DFT results

| crystal | symmetry | system | method | remark | result |
|---|---|---|---|---|---|
| tetragonal Rh$_{3}$Pd | I4/mmm, #139 | - | BLYP | - | electronic DOS in a window of about ±0.2 eV centered on the Fermi energy 1.807 states/eV per atom; mean Fermi velocity ⟨v$_{F}$⟩ 3.037 10⁵ m/s |
| tetragonal VAu$_{3}$ | I4/mmm, #139 | - | HSE06 hybrid DFT | not the ground state | electronic DOS in a window of about ±0.2 eV centered on the Fermi energy 0.328 states/eV per atom; spin polarization around the Fermi energy -1.07 %; maximum site-projected spin moment 2.574 μ_B |
| MnNi3Ga2 | P-3m1 | +1.5% biaxial strain in the (0001) plane, other dimensions held | HSE06 hybrid DFT | - | electronic DOS in a window of about ±0.2 eV centered on the Fermi energy 0.366 states/eV per atom; spin polarization around the Fermi energy -39.52 %; maximum site-projected spin moment 4.213 μ_B |
| W2AlC | P63/mmc | -2.25% biaxial strain in the (10-10) plane | DFT (PBEsol) | - | electronic DOS in a window of about ±0.2 eV centered on the Fermi energy 0.558 states/eV per atom; total energy per atom referenced to zero strain 17.82 meV atom⁻¹; avg. in-plane stress (+ = tension) -10.05 GPa |
| tetragonal MoFe$_{3}$Si$_{2}$ | P4/mmm, #123 | under uniaxial strain of -0.8% in the [001] direction | DFT-LDA | - | electronic DOS in a window of about ±0.2 eV centered on the Fermi energy 0.516 states/eV per atom; total energy per atom referenced to zero strain 0.751 meV atom⁻¹; uniaxial normal stress (compression negative) -2.701 GPa |
| tetragonal Ru$_{3}$ZnGa$_{2}$ | P4/mmm, #123 | - | DFT (PBEsol) | - | electronic DOS in a window of about ±0.2 eV centered on the Fermi energy 1.078 states/eV per atom; polycrystalline shear modulus in the Voigt-Reuss-Hill approximation 97.03 GPa; VRH Young's modulus 253.8 GPa; second-order elastic constant C$_{11}$ 300.3 GPa; second-order elastic constant C$_{12}$ 181.0 GPa; second-order elastic constant C$_{13}$ 180.7 GPa |
| orthorhombic TaW | Cmme, #67 | - | DFT-LDA | - | electronic DOS in a window of about ±0.2 eV centered on the Fermi energy 0.685 states/eV per atom; mean Fermi velocity ⟨v$_{F}$⟩ 5.932 10⁵ m/s |
| hexagonal AuZn | P$\bar{6}$m2, #187 | in the unit cell of AuAl | HSE12s | - | electronic DOS in a window of about ±0.2 eV centered on the Fermi energy 0.339 states/eV per atom |
| tetragonal CsCo$_{2}$P$_{2}$ | I4/mmm, #139 | - | GAM | - | electronic DOS in a window of about ±0.2 eV centered on the Fermi energy 0.651 states/eV per atom; polycrystalline shear modulus in the Voigt-Reuss-Hill approximation 32.36 GPa; VRH Young's modulus 80.41 GPa; second-order elastic constant C$_{11}$ 126.5 GPa; second-order elastic constant C$_{12}$ 23.54 GPa; second-order elastic constant C$_{13}$ 25.87 GPa |
| tetragonal SrScPt$_{2}$Zn | I$\bar{4}$m2, #119 | - | r2SCAN meta-GGA | - | electronic DOS in a window of about ±0.2 eV centered on the Fermi energy 0.495 states/eV per atom; Drude plasma energy ħω_p averaged over directions 3.816 eV; intraband plasma energy for polarisation parallel to the basal plane 3.523 eV; c-axis unscreened plasma energy 4.342 eV; direction-averaged ρλ 19.26 10⁻¹⁶ Ω m²; resistivity–mean free path product in the basal plane 21.67 10⁻¹⁶ Ω m² |
| In2AsN | P4/mmm | at 4 GPa | WC | - | electronic DOS in a window of about ±0.2 eV centered on the Fermi energy 0.433 states/eV per atom; mean Fermi velocity ⟨v$_{F}$⟩ 5.506 10⁵ m/s |
| tetragonal Sr$_{2}$SiAl$_{7}$ | P$\bar{4}$m2, #115 | - | mBEEF | - | electronic DOS in a window of about ±0.2 eV centered on the Fermi energy 0.255 states/eV per atom |
| Pt2Au3 | R-3m | -2% biaxial strain in the (0001) plane | r²SCAN+rVV10 | - | electronic DOS in a window of about ±0.2 eV centered on the Fermi energy 0.413 states/eV per atom |
| hexagonal Ta$_{4}$GaZnC$_{2}$ | P$\bar{6}$m2, #187 | - | DFT (PBEsol) | - | electronic DOS in a window of about ±0.2 eV centered on the Fermi energy 0.348 states/eV per atom; polycrystalline shear modulus in the Voigt-Reuss-Hill approximation 118.2 GPa; VRH Young's modulus 296.5 GPa; second-order elastic constant C$_{11}$ 362.3 GPa; second-order elastic constant C$_{12}$ 122.7 GPa; second-order elastic constant C$_{13}$ 134.5 GPa |
| orthorhombic LaNiO$_{3}$ | Imma, #74 | strained +1.5% in shear between [010] and [001] | r2SCAN meta-GGA | - | electronic DOS in a window of about ±0.2 eV centered on the Fermi energy 0.288 states/eV per atom; total energy per atom referenced to zero strain 0.724 meV atom⁻¹; shear stress 1.389 GPa |
| cubic TiV$_{2}$Ru | F$\bar{4}$3m, #216 | under 6 GPa pressure | mBEEF | - | electronic DOS in a window of about ±0.2 eV centered on the Fermi energy 1.103 states/eV per atom; mean Fermi velocity ⟨v$_{F}$⟩ 3.950 10⁵ m/s |